Task: estimate the DFT (r2SCAN) result for SrF$_{2}$ (Fm$\bar{3}$m, cubic) (fluorite, sheared on the (001) plane in the [110] direction, all other stresses relaxed to zero).
Answer: length of the most stretched F–F bond at 0% shear strain 2.894 Å, length of the most stretched F–F bond at 1.4% shear strain 2.895 Å, length of the most stretched F–F bond at 3.5% shear strain 2.899 Å, length of the most stretched F–F bond at 7% shear strain 2.917 Å, length of the most stretched F–F bond at 10.5% shear strain 2.946 Å and length of the most stretched F–F bond at 14% shear strain 2.986 Å